First-principles data

With r2SCAN+rVV10, we obtain for an F atom (bonded to Si of the surface; one of 2 alike) of reacted F2 (split into 2 × F (on Si)) on dimerized Si(100) (2×1) with a monolayer of H, one on each dimer atom (coverage 0.85 per nm²) (remark: other products may be lower) a F–Si bond length to the surface of 1.60 Å and a height above the topmost non-hydrogen atom of the adsorbate-free surface of 1.3 Å.

Calculations on an F atom (bonded to Si of the surface; one of 2 alike) of reacted NF3 (split into FNO (with O from the slab, with no bond to the surface) and 2 × F (on Si)) on amorphous SiO2 with 4.1 OH per nm² (coverage 0.69 per nm²) with r2SCAN+rVV10 (remark: one small patch, and a learned potential made the glass; the surface is metastable, as it has a lower form; other products may be lower) yield a F–Si bond length to the surface of 1.58 Å and a height above the topmost non-hydrogen atom of the adsorbate-free surface of -0.3 Å.